With HSE06@PBE, we obtain for a sheet of SnGeSSe3 (Cm) (4 layers) (remark: doubtful) an electron affinity χ of 5.72 eV. Calculations on the (001) face of monoclinic ordered Si0.5Ge0.5 (C2/c, no. 15) (H-terminated 9.6 Å slab) with DFT (LDA) yield an electron affinity χ of 4.03 eV. Calculations on the (11-20) surface of CdZnO2 (P3m1) (10.1 Å film) with DFT (PBE) yield an electron affinity χ of 5.01 eV. Calculations on a thin (0001)-oriented layer of Ge3N4 (~8 Å thick, outermost N replaced by As) with PBE0@PBE yield an electron affinity χ of 3.99 eV. Calculations on a (11-20) film of CaPbTe2 (about 9 Å thick ({110} on the underlying cubic axes), with Se for the outermost Te) with DFT (LDA) yield an electron affinity χ of 3.23 eV. With DFT (PBE), we obtain for the (11-20) face of rhombohedral CdZnSeTe (R3m, no. 160) (19.7 Å slab) an electron affinity χ of 4.38 eV. With DFT (PBE), we obtain for the (11-20) surface of InAl3N4 (P3m1) (8.0 Å film) an electron affinity χ of 3.89 eV. Calculations on a two-dimensional crystal of monoclinic W2MoS4Se2 (Cm, no. 8) (2 layers thick) with PBE+D3(BJ) (remark: doubtful) yield an electron affinity χ of 4.45 eV. Calculations on the (100) face of tetragonal In2GaP3 (indium gallium phosphide) (I-4m2, no. 119) (8.1 Å slab) with DFT (PBEsol) yield an electron affinity χ of 4.08 eV. Calculations on the (100) surface of HfTiO4 (C2/m) (18.1 Å film) with DFT (PBEsol) yield an electron affinity χ of 3.74 eV. With hybrid DFT (HSE06), we obtain for a sheet of BiSb3Se6 an electron affinity χ of 4.84 eV. With DFT (PBE), we obtain for the (11-20) surface of wurtzite ZnTe (P63mc) (6.5 Å film) an electron affinity χ of 3.43 eV. Experimentally, ZnTe (zincblende, F-43m) has an electron affinity of 3.53 eV (300 K). With PBE+D3(BJ), we obtain for a thin (010)-oriented layer of InAl2P3 (indium aluminum phosphide) (around 12 Å thick, {110} surface in the parent cubic setting) an electron affinity χ of 4.41 eV. Calculations on a two-dimensional crystal of rhombohedral ordered In0.5Ga0.5S (R3m, no. 160) (4 layers thick) with HSE06@PBE (remark: doubtful) yield an electron affinity χ of 4.98 eV. Calculations on the (100) face of orthorhombic ordered In0.5Ga0.5Sb (Pmn21, no. 31) (4.4 Å slab) with DFT (LDA) yield an electron affinity χ of 4.01 eV. With DFT (PBE), we obtain for the (100) face of orthorhombic CaZrO3 (8.7 Å slab) an electron affinity χ of 2.30 eV.